Calculated properties

When Ge3Sn2Pb3 in Fmm2 is calculated with HSE06 (remark: doubtful: it includes the strain energy of another functional's geometry), the energy of mixing from Ge3Sn5 and Ge3Pb5 in the Fmm2 structure is 18.92 meV/atom.